Computed values

At the r2SCAN+rVV10//rev-vdW-DF2 level, SiF3 adsorbed on Ir(100) (remark: the same calculation in rev-vdW-DF2 missed its lab check) shows an energy of formation from HF(g), SiH₄(g) and H₂(g) of -5.71 eV.
At the optB88-vdW//rev-vdW-DF2 level, H adatom on Ru(101̄5) already carrying 5.9 CO species/nm² (in-plane cell area 1.69 nm²) (remark: the same calculation in rev-vdW-DF2 missed its lab check on clean surfaces; the clean surface's cell may differ in width) shows an adsorption energy penalty vs. the clean surface (positive = weaker binding) of 0.00 eV.
According to r2SCAN, Al on Ti's site next to N on O's site in anatase TiO2 (space group I41/amd) (charge +4, C1 symmetry, atom: the defect's N, with 2 O and 1 Ti as neighbours) (remark: the structure may be metastable in r2SCAN) has a largest wavenumber from the one-atom partial Hessian (rest of the lattice frozen) of 1049 cm-1, a ν̃_E (intermediate-stiffness axis, all other atoms fixed) of 1000 cm-1 and an Einstein wavenumber along the softest principal axis (all other atoms fixed) of 305 cm-1.
At the r2SCAN+rVV10 level, lanthanum-doped HfO₂ in the polar Pca2_1 phase, La on 6.25% of cation sites with compensating V_O on 1.56% of O sites (on a (001) polar-phase template at -2% epitaxial strain, in its own energetically favored orientation, one Hf₃₀La₂O₆₃ quasirandom configuration) shows an effective coordination number of lanthanum of 6.4, an average bond length of La of 2.387 Å, an effective coordination number of hafnium of 6.6, an average bond length of Hf of 2.127 Å, an effective coordination number of oxygen of 3.3 and an average bond length of O of 2.131 Å.
According to HSE06 on r2SCAN geometries, Ni interstitial at the C core of the vacancy-type Frank partial in carborundum (SiC) (space group P6₃mc, hexagonal) (4H polytype, b = 1/4[0001], ξ along ⟨11-20⟩, faulted (0001) plane, lowest-energy core among those searched, 12.3 Å line length per defect) (remark: the same calculation in r2SCAN missed its lab check in Si; the clean core has a lower form, which was corrected for; the core shifts or is rebuilt, so it depends on the defects' spacing) has a segregation energy to the dislocation for charge state 0, sign chosen so that positive means attraction of 3.68 eV and a segregation energy to the dislocation for charge state +1, sign chosen so that positive means attraction of 4.50 eV.
According to r2SCAN+rVV10, an O atom (in C5MoO5; bonded to C; O-C 1.16 Å; one of 3 alike) of reacted Mo(CO)6 (split into C5MoO5 (on Pd) and CO (on Pd)) on uncovered (111) face of palladium (surface concentration Γ = 0.95 nm⁻²) (remark: other products may be lower) has a vertical offset Δz from the highest non-H atom of the pre-adsorption surface of 2.9 Å.
At the PBE0-D3(BJ)//ωB97X-D3(BJ) level, the gas-phase reaction HfI4 + cyclo[OSiH2OSiH2OSiH2OSiH2] → Hf(OSiH2OSiH2OSiH2OSiH2I)I3 (second reactant: a molecular model of a siloxane ring of four Si; surface modeled: silica) (remark: not checked against measurements; the new group bends back onto the metal, which a surface may not allow) shows an enthalpy change of the reaction at 298 K of -23.4 kJ mol⁻¹.
According to PBEsol on HSE06 geometries, a fluorine–yttrium defect pair (F_{O}–Y_{Zr}) in m-zirconium oxide (charge -1, spin 1/2, on the O site with 3 Zr at a mean 2.09 Å, about C1 symmetry, nucleus: Zr with 7 O at 2.08 to 2.26 Å, 3.24 Å from the atom with the most spin) (remark: not checked against measurements) has a quadrupole interaction constant eQV_zz/h for zirconium-91 of -15.2 MHz.
According to binary-encounter-Bethe (BEB) theory on Hartree-Fock orbitals with an ωB97M-V threshold, gaseous CuHF (name: fluorohydridocopper) (remark: not checked against measurements) has a total electron-impact ionization cross section at 200 eV of 4.24 Å².
At the r2SCAN molecular dynamics level, one impact of a neutral 25 eV Ar atom on initially bare TiN(100), after adding 8.4 O per nm² (normal incidence, impact parameter 1.91 Å to O (0.2 Å above the top) and 0.89 Å to N (2.0 Å below the top), slab at 0 K) (remark: not checked against measurements; one trajectory, not a mean) shows a N_broken, slab bonds still broken between remaining atoms after relaxing of 3 and a count of newly formed bonds among the remaining slab atoms after relaxation of 4.
According to r2SCAN+rVV10, a cluster of 2 Bi atoms on the bare TiC(100) surface (most stable of the structures adsorbed flat) has a minimum intra-cluster Bi-Bi bond length of 3.02 Å, a shortest bond length to surface C of 2.26 Å, a Q_Bader of the cluster of 0.29 e, a ms of the cluster (Hirshfeld, net) of 0.0 μ_B and a cluster–substrate binding energy excluding the relaxation of the detached cluster (positive = bound) of 3.75 eV.
According to optB86b-vdW on r2SCAN geometries, vacancy-mediated migration of antimony in zirconium disilicide (ZrSi₂) (space group Cmcm, orthorhombic) (replacing Si, paired with a vacancy on the Si sublattice, axis lengths c < a < b) (remark: not checked against measurements; activation energies built on it missed their lab check) has an in-plane migration barrier, (010) plane of 0.91 eV, an upper bound on the migration barrier for three-dimensional diffusion of 2.42 eV and a peak energy of the highest impurity–vacancy exchange step, measured from the most strongly bound impurity–vacancy pair of 0.62 eV.